Simulation summary

## LiLa2FeO6 in R-3, hafnium replacing lanthanum, on 1 of 8 sublattice sites
hybrid DFT (HSE06) results
remark: not the ground state; doubtful: it includes the strain energy of another functional's geometry
substitutional energy: -0.31 eV

## cesium dibromoiodide in R-3m
vdW-DF3-opt1 results
atomic volume: 37.4 A^3/atom

## MgCd4O5 in I4/mmm, (110) surface, film thickness 4.6 Å
hybrid DFT (HSE06) results
electron affinity (EA): 3.90 eV

## Ag2SnTe3 in Fdd2
hybrid DFT (HSE06) results
remark: doubtful: it includes the strain energy of another functional's geometry
heat of formation: -0.22 eV atom⁻¹

## AuGeP2 in I-42d, (110) surface, film thickness 5.9 Å
DFT (r2SCAN) results
workfunction: 5.18 eV

## AuCu5Sn6 in P-31m, (11-20) surface, 10.8 Å film
DFT (r2SCAN) results
density of states within about 0.2 eV of the Fermi energy: 0.387 states/eV per atom

## Y2Pt in Pnma, (001) surface, film thickness 13.1 Å
r2SCAN+D3(BJ)-ATM results
remark: doubtful: it includes the strain energy of another functional's geometry
surface formation energy: 1.18 J m-2

## Ag2CdSnS2Se2 in Fmm2, Br substituting for S, 1 in 8
DFT (LDA) results
remark: doubtful: it includes the strain energy of another functional's geometry
substitutional energy: 0.16 eV

## LaAuZn2Ge in I4mm
hybrid DFT (HSE06) results
theoretical energy band gap: 0.00 eV

## Sn3Ge11 in R3m, neutral vacant germanium site (site 7 of 11), 42-atom host supercell, Ge-rich regime
BEEF-vdW results
remark: doubtful: it includes the strain energy of another functional's geometry
defect formation energy: 0.33 eV

## U2Ir2Sn in P4/mbm
DFT (PBEsol) results
density of states within about 0.4 eV of the Fermi energy: 2.111 states/eV per atom
spin polarization around the Fermi energy: 45.62 %
maximum local spin moment: 0.867 Bohr magnetons

## In3Ga3Al2N8 in Pm, neutral vacant nitrogen site (site 2 of 8), 32-atom host supercell
hybrid DFT (HSE06) results
theoretical maximum bandgap in the neighbourhood of the Fermi energy: 2.090 eV
theoretical energy separation between the highest filled and lowest empty states: 0.000 eV

## PdAu4In2 in Cmmm, cadmium replacing indium, on 1 of 8 sublattice sites
r2SCAN+SOC results
density of states within about 0.4 eV of the Fermi energy: 0.349 states/eV per atom

## Ni2Cu4Al in R3m
DFT (LDA) results
density of states within about 0.4 eV of the Fermi energy: 0.717 states/eV per atom
spin polarization around the Fermi energy: -9.09 %
maximum local spin moment: 0.187 Bohr magnetons

## Cu2ZnSiSe3Te in Cm
HSE12s results
theoretical maximum bandgap in the neighbourhood of the Fermi energy: 1.512 eV
theoretical energy separation between the highest filled and lowest empty states: 1.512 eV

## InGa2Al3P6 in P3m1, neutral gallium-on-phosphorus antisite defect (next to 4 Ga), 48-atom host supercell
hybrid DFT (HSE06) results
theoretical energy separation between the highest filled and lowest empty states: 0.000 eV